Computed values

When α-cristobalite GeO2 (P41212) is calculated with rVV10 (remark: doubtful: it includes the strain energy of another functional's geometry), the energy relative to the C2221 phase is -43.19 meV atom⁻¹.
We ran DFT (PBEsol) on high quartz (SiO2) and found that its energy relative to the C2221 phase is 6.48 meV atom⁻¹.